elementary step AlH(CH3)2Cl* → Al(CH3)2Cl* + H* on the Al/Cu-terminated θ-CuAl2(101) surface | RPBE//rev-vdW-DF2 (remark: this method puts whole depositions too far uphill; a bond is so stretched that an adsorbate may be little more than its pieces) | ΔEr (each adsorbed species calculated separately): -0.21 eV